First-principles data

At the r²SCAN+rVV10 shifted to the HSE06 gap level, MoSbOF₉ (P2₁/c, No. 14) shows a refractive index at 589 nm (along b) of 1.58, a refractive index at 589 nm (at 18° from c) of 1.59 and a refractive index at 589 nm (at 54° from a) of 1.64.
According to r2SCAN, Zr2MnFe (P4/mmm) has an absorption of a small sphere in water (400 to 700 nm) of 16 μm²/μm³ and an absorption of a small sphere in water (700 to 1350 nm) of 8.0 μm²/μm³.
According to r²SCAN+U, PuSr₂O₅ (C2/c, No. 15) has a formation energy of -3.07 eV/atom.
At the r2SCAN level, Al₈Au₄SrSi (P4mm, No. 99) shows a width of hyperbolic range of 0.00 eV and a mean interband ε2 from 800 to 2500 nm of 39.
At the r²SCAN+rVV10 level, AgBiIn4Se8 (R3m) shows a states at the Fermi level per eV per atom of its element (Ag 4d) of 0.012, a states at the Fermi level per eV per atom of its element (Bi 6s) of 0.042, a states at the Fermi level per eV per atom of its element (Bi 6p) of 0.005, a states at the Fermi level per eV per atom of its element (In 5s) of 0.002, a states at the Fermi level per eV per atom of its element (In 5p) of 0.002 and a states at the Fermi level per eV per atom of its element (Se 4p) of 0.036.
At the r2SCAN level, Zn₈CuPt₂ (Immm, No. 71) shows a reflectance (450 nm) of 56 %, a reflectance (550 nm) of 65 %, a reflectance (633 nm) of 69 % and a reflectance (650 nm) of 70 %.
According to r2SCAN, Sc₆PoO₁₂ (R3̄, No. 148) has a distance to the next valence band of 0.11 eV.
At the r2SCAN level, Rh₄CaO₈ (R3̄m, No. 166) shows a permittivity at 633 nm (ε1) of 5.3 and a permittivity at 633 nm (ε2) of 0.64.